DFT results

rSCAN predicts that the (110) surface of tetragonal MoNi [P4/mmm] (9.2 Å film) has a density of states within about 0.2 eV of the Fermi level of 0.922 states/eV per atom.
PBE predicts that the (001) surface of rutile magnesium fluoride (4.6 Å film) has an ionization energy of 7.57 eV.
WC predicts that cubic Mg₄Se₃S [Pm3̄m] (remark: doubtful: it includes the strain energy of another functional's geometry) has an energy of mixing from MgS and MgSe in the Fm-3m structure of 15.59 meV/atom.
PBE predicts that orthorhombic Ta₄Nb₄C₇P [Imm2] has a calculated band gap of 0.00 eV.